{"formula": "VFe3Ga", "sg": "Cmcm", "xc": "r2SCAN", "μ_0M [T]": 1.12, "spin polarisation P(E_F) [%]": -21}
{"formula": "scandium hafnium iron telluride (Sc3Hf3FeTe2)", "sg": "Amm2, orthorhombic", "xc": "r2SCAN", "μ_0M [T]": 0.081, "spin polarisation P(E_F) [%]": -6}
{"formula": "barium bismuth rhodium oxide (Ba2BiRhO6)", "sg": "Fm-3m, cubic", "xc": "r2SCAN", "μ_0M [T]": 0.15, "spin polarisation P(E_F) [%]": -92}
{"formula": "calcium scandium antimonide (CaScSb)", "sg": "I4/mmm, tetragonal", "xc": "r²SCAN+rVV10", "μ_0M [T]": 0.11, "spin polarisation P(E_F) [%]": 51}
{"formula": "VSbTe4", "sg": "C2/m, monoclinic", "xc": "r²SCAN+rVV10", "μ_0M [T]": 0.096, "spin polarisation P(E_F) [%]": -12}
{"formula": "intermetallic MnFe14Co", "sg": "Cmmm, orthorhombic", "xc": "r2SCAN", "μ_0M [T]": 2.62, "spin polarisation P(E_F) [%]": -58}
{"formula": "Zr4AuC2S", "sg": "P-6m2, hexagonal", "xc": "r2SCAN", "μ_0M [T]": 0.074, "spin polarisation P(E_F) [%]": -17}
{"formula": "potassium calcium fluoride (K3CaF6)", "sg": "P21/c, monoclinic", "xc": "r2SCAN", "μ_0M [T]": 0.063, "spin polarisation P(E_F) [%]": -100}
{"formula": "rubidium potassium neptunium fluoride (Rb2KNpF8)", "sg": "I-4m2, tetragonal", "xc": "r²SCAN+U", "μ_0M [T]": 0.11}
{"formula": "V10Ge6N", "sg": "P-31m, trigonal", "xc": "r2SCAN", "μ_0M [T]": 0.034, "spin polarisation P(E_F) [%]": -12}
{"formula": "intermetallic Ni5Rh5Ir2", "sg": "C2/m, monoclinic", "xc": "r2SCAN", "μ_0M [T]": 0.44, "spin polarisation P(E_F) [%]": 0.0}
{"formula": "Ba3ZnFe2O9", "sg": "P-3m1", "xc": "r²SCAN+U", "μ_0M [T]": 0.41, "spin polarisation P(E_F) [%]": -32}
{"formula": "MgFeGa", "sg": "P4/nmm", "xc": "r2SCAN", "μ_0M [T]": 0.54, "spin polarisation P(E_F) [%]": -27}
{"formula": "cadmium chromium plutonium oxide (CdCrPuO6)", "sg": "P-31c, trigonal", "xc": "r2SCAN", "μ_0M [T]": 0.41}
{"formula": "cesium cobalt protactinium oxide (Cs2Co2PaO6)", "sg": "P21/m, monoclinic", "xc": "r²SCAN+U", "μ_0M [T]": 0.056}
{"formula": "titanium telluride (Ti3Te)", "sg": "I-4, tetragonal", "xc": "r2SCAN", "μ_0M [T]": 0.029, "spin polarisation P(E_F) [%]": -12}
{"formula": "CaEu2B10O19", "sg": "C2, monoclinic", "xc": "r2SCAN", "μ_0M [T]": 0.44}
{"formula": "intermetallic Rh2TaSn", "sg": "I4/mmm, tetragonal", "xc": "r2SCAN", "μ_0M [T]": 0.083, "spin polarisation P(E_F) [%]": -22}
{"formula": "EuNp(PO4)2", "sg": "P-1, triclinic", "xc": "r2SCAN", "μ_0M [T]": 0.80, "spin polarisation P(E_F) [%]": 100}
{"formula": "intermetallic Mg2IrPt9", "sg": "P4/mmm, tetragonal", "xc": "r2SCAN", "μ_0M [T]": 0.12, "spin polarisation P(E_F) [%]": -5}
{"formula": "lithium indium plutonium sulfide (Li3InPu3S8)", "sg": "R-3m, rhombohedral", "xc": "r2SCAN", "μ_0M [T]": 0.49, "spin polarisation P(E_F) [%]": 100}
{"formula": "Li3ScU2S6", "sg": "C2/m", "xc": "r2SCAN", "μ_0M [T]": 0.29, "spin polarisation P(E_F) [%]": 100}
{"formula": "SrCa7Mn5Ti3O23", "sg": "P1", "xc": "r²SCAN+U", "μ_0M [T]": 0.45, "spin polarisation P(E_F) [%]": 100}
{"formula": "cubic perovskite CsEuF3", "xc": "r2SCAN", "μ_0M [T]": 0.75, "spin polarisation P(E_F) [%]": 91}
{"formula": "intermetallic ScIr2Al2", "sg": "P4/mbm, tetragonal", "xc": "r2SCAN", "μ_0M [T]": 0.044, "spin polarisation P(E_F) [%]": 16}
{"formula": "potassium gadolinium niobium chloride (KGdNb6Cl18)", "sg": "R3, rhombohedral", "xc": "r²SCAN+rVV10", "μ_0M [T]": 0.13}
{"formula": "CoFe2PaO6", "sg": "Pc", "xc": "r²SCAN+U", "μ_0M [T]": 0.21}
{"formula": "triiron silicide (Fe3Si)", "sg": "Pm-3n, cubic", "xc": "r2SCAN", "μ_0M [T]": 1.91, "spin polarisation P(E_F) [%]": -12, "measured": "Fe3Si (Fm-3m): saturation magnetisation 1.24 T"}
{"formula": "copper nickel cobalt fluoride (CuNiCoF6)", "sg": "C2/c, monoclinic", "xc": "r²SCAN+U", "μ_0M [T]": 0.46}
{"formula": "intermetallic Sc2Mn3Ir", "sg": "P63/mmc, hexagonal", "xc": "r2SCAN", "μ_0M [T]": 0.29, "spin polarisation P(E_F) [%]": 5}
{"formula": "C32H28Br2CuN4", "sg": "P-1, triclinic", "xc": "r²SCAN+rVV10", "μ_0M [T]": 0.018}
{"formula": "bismuth neptunium oxide (Bi6NpO12)", "sg": "R-3, rhombohedral", "xc": "r²SCAN+U", "μ_0M [T]": 0.038}